formula  symmetry  method  density of states within about 0.4 eV of the Fermi level [states/eV per atom]  shear modulus (Hill average) [GPa]  Young's modulus (Hill average) [GPa]  highest zone-centre vibration of the computed cell [cm⁻¹]  energy of mixing from TiIr3 and HfIr3 in the Pm-3m structure [meV/atom]  Poisson's ratio (Hill average)
ordered Hf0.5Ti0.5Ir3  Fm-3m  HSE12s  0.528  207.3  513.6  225.2  20.12  0.239